According to rigid-ion Morse (force field), Zn4Sn2SiGeO12 in R3 (remark: doubtful: the cell and its end members may not have kept one structure) has an energy of mixing from Zn2SnGeO6 and Zn2SnSiO6 in the R3 structure of 1.000 meV/atom.
According to PBE, the cesium calcium arsenide Cs5Ca2As3 in I4/mmm has a bulk modulus of 17 GPa.